Within r2SCAN+rVV10, the cubic Ba<sub>3</sub>SnO (111)/orthorhombic FeAl<sub>6</sub> (001) interface is found to have a work of separation of 1.75 J/m², a shortest distance across of 1.74 Å and a contact potential of -1.74 eV. Mo(110) on Al2O3(0001) (corundum structure) was studied in r2SCAN+rVV10 (remark: this method failed a lab check: a work of adhesion's change between two substrates), where its work of separation equals 1.42 J/m², its work of adhesion (at most twice the metal's surface energy) equals 1.42 J/m² and its contact angle equals 125 degrees. the tetragonal AgInSe<sub>2</sub> (101)/rhombohedral RbNdS<sub>2</sub> (0001) interface was studied in r2SCAN+rVV10, where its work of separation equals 0.203 J/m², its shortest distance across equals 3.34 Å and its interface dipole equals 2.45 eV. Within r2SCAN+rVV10, Pm-3m SmRh(111) on C2/c Ta2O5(100) (remark: this method failed a lab check: work of separation) is found to have a work of separation of 1.53 J/m². In (101) on VN (110) was studied in r2SCAN+rVV10, where its work of separation equals 1.87 J/m², its work of adhesion (at most twice the metal's surface energy) equals 1.03 J/m², its contact angle equals 0 degrees and its spacing equals 2.13 Å. F-43m AlP(110) on P63mc PbI2(0001) [4H polytype], fit 2 was studied in r2SCAN+rVV10, where its work of separation equals 0.210 J/m², its shortest distance across equals 3.62 Å and its interface dipole equals 0.321 eV. the orthorhombic ZnSiN<sub>2</sub> (010)/monoclinic TaON (100) interface was studied in r2SCAN+rVV10, where its work of separation equals 2.94 J/m², its shortest distance across equals 1.64 Å and its interface dipole equals -0.949 eV. Within r2SCAN+rVV10, the cubic SrS (100)/tetragonal Ba<sub>2</sub>ZrS<sub>4</sub> (001) interface is found to have a work of separation of 0.490 J/m², a shortest distance across of 2.96 Å and an interface dipole of 0.0215 eV.